Task: estimate the rev-vdW-DF2 result for a sheet of SnIn2Se4.
Answer: mean distance to the nearest neighbour 2.752 Å, height between the outermost atoms 10.20 Å, lattice constant a 4.022 Å and mean distance from the In site to its 6 nearest neighbours 2.834 Å

Q: What does PBE give for SnGe (P63mc) (+1.6% uniaxial strain along [11-20], other dimensions held)?
A: The mean distance to the nearest neighbour is 2.697 Å, the shortest distance from Ge to its first shell of neighbours is 2.697 Å and the longest distance from Ge to its first shell of neighbours is 2.709 Å.

Task: estimate the PBE result for PbTiO₃ (Pm3̄m) (lattice fixed to that of PbHfO₃).
Answer: mean distance to the nearest neighbour 2.249 Å and mean distance from the Ti site to its 6 nearest neighbours 2.077 Å

Q: What does PBE give for Sr₂TiNbO₆ (P4/mmm) (lattice fixed to that of Sr₂HfNbO₆)?
A: The mean distance to the nearest neighbour is 2.203 Å and the mean distance from the Ti site to its 6 nearest neighbours is 2.055 Å.

Q: What does PBEsol give for AuCd₃ (Pm3̄m) (ε_biax = +1.6% in the (001) plane, all other strains zero)?
A: The mean distance to the nearest neighbour is 3.029 Å, the shortest distance from Cd to its first shell of neighbours is 3.029 Å and the longest distance from Cd to its first shell of neighbours is 3.053 Å.

Q: What does PBE give for CdTiO₂S (P4/mmm) (lattice fixed to that of PbTiO₂S)?
A: The mean distance to the nearest neighbour is 2.250 Å and the mean distance from the Cd site to its 4 nearest neighbours is 2.805 Å.

Task: estimate the PBE result for SiGe (P-3m1) (+2.4% biaxial strain in the (11-20) plane, other dimensions held).
Answer: mean distance to the nearest neighbour 2.455 Å, shortest distance from Si to its first shell of neighbours 2.430 Å and longest distance from Si to its first shell of neighbours 2.494 Å

Task: estimate the PBE result for ordered Cs₀.₅Rb₀.₅Cl (P4/mmm) (ε_biax = +2% in the (001) plane, all other strains zero).
Answer: mean distance to the nearest neighbour 3.582 Å, shortest distance from Cl to its first shell of neighbours 3.560 Å and longest distance from Cl to its first shell of neighbours 4.263 Å

Q: What does r2SCAN give for CdSc₂SnO₆ (P6̄m2) (lattice fixed to that of CdIn₂SnO₆)?
A: The mean distance to the nearest neighbour is 2.059 Å and the mean distance from the Sc site to its 6 nearest neighbours is 2.265 Å.

Q: What does PBEsol give for a 2D form of SnSSe (biaxially strained in plane by +2%)?
A: The mean distance to the nearest neighbour is 2.646 Å, the height between the outermost atoms is 3.010 Å, the shortest distance from S to its first shell of neighbours is 2.617 Å and the longest distance from S to its first shell of neighbours is 2.617 Å.

Q: What does PBE give for In2BAs3 (P3m1) (+3% biaxial strain in the (0001) plane, other dimensions held)?
A: The mean distance to the nearest neighbour is 2.426 Å, the shortest distance from In to its first shell of neighbours is 2.638 Å and the longest distance from In to its first shell of neighbours is 2.697 Å.

Task: estimate the r2SCAN result for NiSi (Pmmn) (-4.5% uniaxial strain along [001], other dimensions held).
Answer: mean distance to the nearest neighbour 2.219 Å, shortest distance from Si to its first shell of neighbours 2.219 Å and longest distance from Si to its first shell of neighbours 2.598 Å

Task: estimate the PBE result for a 2D form of CdO (lattice fixed to that of SnO).
Answer: mean distance to the nearest neighbour 2.261 Å, height between the outermost atoms 2.284 Å and mean distance from the Cd site to its 4 nearest neighbours 2.282 Å

Q: What does PBEsol give for TiSnS₄ (Imma) (strained +3.6% in shear between [010] and [001])?
A: The mean distance to the nearest neighbour is 2.454 Å, the shortest distance from Sn to its first shell of neighbours is 2.541 Å and the longest distance from Sn to its first shell of neighbours is 2.627 Å.

Q: What does PBEsol give for rutile-type PdF₂ (P4₂/mnm) (remark: doubtful)?
A: The mean distance to the nearest neighbour is 2.083 Å.

Task: estimate the PBEsol result for cubic perovskite BaNbO₃ (strained +4.5% in shear between [110] and [001]).
Answer: mean distance to the nearest neighbour 2.201 Å, shortest distance from O to its first shell of neighbours 2.041 Å and longest distance from O to its first shell of neighbours 2.041 Å

Q: What does PBE give for GdYBi2 (R-3m) (on the lattice of GdYSb2)?
A: The mean distance to the nearest neighbour is 3.114 Å and the mean distance from the Bi site to its 6 nearest neighbours is 3.119 Å.

Task: estimate the PBEsol result for a 2D form of ordered ReS₁.₅Se₀.₅.
Answer: mean distance to the nearest neighbour 2.402 Å, height between the outermost atoms 3.409 Å, lattice constant a 3.028 Å, lattice constant b 5.709 Å and mean distance from the Re site to its 6 nearest neighbours 2.433 Å

Task: estimate the PBEsol result for Ge₂CO₆ (C2) (lattice fixed to that of Si₂CO₆).
Answer: mean distance to the nearest neighbour 1.536 Å and mean distance from the Ge site to its 4 nearest neighbours 1.749 Å

Q: What does PBEsol give for Fe₇CoPdNi₅ (P4mm) (ε_biax = -1.5% in the (001) plane, all other strains zero)?
A: The mean distance to the nearest neighbour is 2.458 Å, the shortest distance from Co to its first shell of neighbours is 2.442 Å and the longest distance from Co to its first shell of neighbours is 2.477 Å.

Q: What does PBEsol give for cuprite Cu₂O (strained +4.5% in shear between [001] and [110])?
A: The mean distance to the nearest neighbour is 1.830 Å, the shortest distance from Cu to its first shell of neighbours is 1.828 Å and the longest distance from Cu to its first shell of neighbours is 1.832 Å.

Q: What does PBE give for ordered Cd₀.₅Zn₀.₅O (P3m1) (strained +3% in shear between [0001] and [11̄00])?
A: The mean distance to the nearest neighbour is 2.064 Å, the shortest distance from O to its first shell of neighbours is 1.969 Å and the longest distance from O to its first shell of neighbours is 2.232 Å.

Task: estimate the PBE+D3(BJ) result for MoAsI (R3m) (ε = +2% along [11̄00], all other strain components zero).
Answer: mean distance to the nearest neighbour 2.625 Å, shortest distance from As to its first shell of neighbours 2.557 Å and longest distance from As to its first shell of neighbours 2.570 Å

Q: What does r2SCAN give for CdIn₂GeO₆ (P6̄m2) (lattice fixed to that of ZnIn₂GeO₆)?
A: The mean distance to the nearest neighbour is 1.947 Å and the mean distance from the Cd site to its 5 nearest neighbours is 2.109 Å.

Task: estimate the PBEsol result for Pb₃CdSe₂Te₂ (R3m) (strained +2.25% in shear between [112̄0] and [11̄00]).
Answer: mean distance to the nearest neighbour 2.996 Å, shortest distance from Se to its first shell of neighbours 2.844 Å and longest distance from Se to its first shell of neighbours 3.071 Å

Task: estimate the PBEsol result for Ru₂Ga (P6₃/mmc) (lattice fixed to that of Ni₂Ga).
Answer: mean distance to the nearest neighbour 2.366 Å and mean distance from the Ru site to its first shell of neighbours 2.562 Å

Task: estimate the PBEsol result for B2 YZn (Pm3̄m) (ε_biax = +2% in the (111) plane, all other strains zero).
Answer: mean distance to the nearest neighbour 3.048 Å, shortest distance from Zn to its first shell of neighbours 3.048 Å and longest distance from Zn to its first shell of neighbours 3.102 Å

Task: estimate the PBEsol result for CsScF₄ (I4̄m2) (remark: doubtful).
Answer: mean distance to the nearest neighbour 2.096 Å, lattice constant a 8.108 Å, lattice constant c 3.700 Å and mean distance from the Sc site to its 4 nearest neighbours 1.914 Å

Task: estimate the PBE result for ordered Mo₀.₅W₀.₅O₃ (P4mm) (-2.4% uniaxial strain parallel to [110]) (remark: doubtful: the cells may differ in a second way, such as a distortion that only some of them made, so their differences needn't come from the stated change).
Answer: mean distance to the nearest neighbour 1.804 Å and longest distance from O to its first shell of neighbours 1.925 Å

Q: What does PBE give for RhCoAl2 (P4/mmm) (+1.5% uniaxial strain along [100], other dimensions held)?
A: The mean distance to the nearest neighbour is 2.542 Å, the shortest distance from Al to its first shell of neighbours is 2.542 Å and the longest distance from Al to its first shell of neighbours is 2.568 Å.

Q: What does PBEsol give for MnFe₂Pd₂Ni₇ (P4mm) (ε_biax = +2% in the (001) plane, all other strains zero)?
A: The mean distance to the nearest neighbour is 2.515 Å, the shortest distance from Fe to its first shell of neighbours is 2.460 Å and the longest distance from Fe to its first shell of neighbours is 2.604 Å.

Q: What does PBEsol give for ScZnAlO₄ (R3m) (ε_biax = -3.6% in the (0001) plane, all other strains zero)?
A: The mean distance to the nearest neighbour is 1.880 Å, the shortest distance from Zn to its first shell of neighbours is 1.899 Å and the longest distance from Zn to its first shell of neighbours is 1.926 Å.